Computed values

[HSE06 hybrid DFT] tetragonal calcium yttrium tin carbide (CaY2SnC) (P4/mmm): band gap by HSE06 = 0.00 eV